crystal & space group & case & lab value & method & E_vac − E_VBM [eV] \\
\hline
SnTiS4 & - & (110) film, with a thickness of about 8 Å, orientation given in the ordered crystal's own axes & - & PBE & 6.08 \\
ε-InSe & - & sheet, layer count 3 & - & PBE+D3(BJ) & 5.48 \\
(001)-oriented cubic KF surface & Fm-3m & film thickness 10.8 Å & KF (Fm-3m): ionisation energy 10.44 eV (photoelectric threshold) & PBEsol & 6.06 \\
Hg4S2SeTe & Cm & (010) surface, 8.6 Å film & - & LDA & 5.39 \\